Calculations on a (110) film of Ag3CuAl2 (about 9 Å thick (on the ordered crystal's own axes)) with HSE yield a calculated E_gap of 0.00 eV.